Calculated properties

According to DFT-r2SCAN, Ca₃Si₄Zn₂ (C2/m, #12) has an average interband dielectric loss factor ε″ over the 800–2500 nm band of 16.
In the lab, CrPuO3 (Pnma) shows a density of 9.727 g/cm³ (perovskite, from unit-cell volume). According to r2SCAN+U, CrPuO3 (Pnma) has an energy above hull (E_hull) of 0.0 meV per atom, a density ρ of 9.97 g/cm³ and a formation energy E_f calculated with spin–orbit coupling (SOC) of -2.987 eV/atom.
According to DFT-r2SCAN, CuGa₅Sc₃ (P6̄2m, #189) has a Sc 3d electron count per atom (filled states) of 1.9, a centre of gravity of the occupied Sc 3d states with respect to the Fermi energy of -2.06 eV, a Cu 3d electron count per atom (filled states) of 9.7, a centre of gravity of the occupied Cu 3d states with respect to the Fermi energy of -4.02 eV, a Ga 4s electron count per atom (filled states) of 1.1 and a centre of gravity of the occupied Ga 4s states with respect to the Fermi energy of -7.21 eV.
At the r2SCAN+rVV10 level, GaBi (P21/m) shows a volume per atom of 26.0 Å³ per atom.
According to DFT-r2SCAN, Au₃Cu₆Ge (P2₁/m, #11) has a worst-axis resistivity scaling figure of merit ρ0 × λ of 17.9 ×10⁻¹⁶ Ω m².
At the DFT-r2SCAN level, HfTi₅ (P6̄2m, #189) shows an unscreened Drude plasma frequency ħω_p of 3.33 eV, a lowest plasmon excitation energy of 9.41 eV, a −ε1/ε2 at 633 nm of 0.00, a solar-weighted absorptance of an optically thick sample of 40 %, a luminous transmittance of a 10 nm thick film of 16 % and a hyperbolic spectral bandwidth Δ(ħω) of 0.00 eV.
According to r2SCAN shifted to the HSE06 gap, BaCuCmS₃ (Cmcm, #63) has an a-axis refractive index at 589 nm of 2.68, a refractive index along the b axis at 589 nm of 2.56 and a refractive index for 589 nm light polarised parallel to the c-axis of 2.68.
According to DFT-r2SCAN, Li₂MnS₄Zr (P2/m, #10) has an energy above hull (E_hull) of 30 meV per atom, a crystal binding energy relative to isolated atoms of 4.54 eV/atom and a density ρ of 3.35 g/cm³.
At the DFT-r2SCAN level, NpRu₂Si₂ (I4/mmm, #139) shows a neptunium 6d density of states at the Fermi energy per eV per neptunium atom of 0.46, a neptunium 5f density of states at the Fermi energy per eV per neptunium atom of 0.50, a ruthenium 4d density of states at the Fermi energy per eV per ruthenium atom of 0.45 and a silicon 3p density of states at the Fermi energy per eV per silicon atom of 0.21.
According to DFT-r2SCAN, FeNi₃Zn (C2/m, #12) has an iron 3d density of states at the Fermi energy per eV per iron atom of 0.65, a nickel 3d density of states at the Fermi energy per eV per nickel atom of 0.59 and a zinc 3d density of states at the Fermi energy per eV per zinc atom of 0.012.
At the r2SCAN+rVV10 level, NpBrCl2 (Cc) shows an unsigned on-site spin magnetic moment (Np, w/ SOC) of 3.55 Bohr magnetons and a total spin magnetic moment with spin-orbit coupling of 3.88 μB per formula unit.
According to DFT-r2SCAN, Ca4Bi6O13 (Amm2) has a me* along a of 0.14 m_0 and a c-axis electron effective mass of 1.8 m_0.
At the DFT-r2SCAN level, FeNi₆Pd (P4/mmm, #123) shows a Fermi-level density of states of 0.81 per eV per atom.
According to DFT-HSE06, F₇FeNa₂Ni weberite has a theoretical Eg of 3.71 eV.
At the DFT-r2SCAN level, ScCu4Au (F-43m) shows a compression modulus of 146 GPa.
At the DFT-r2SCAN level, AgCu₃O₁₂Ta₄ (Im3̄, #204) shows a volume per atom of 11.1 Å³ per atom.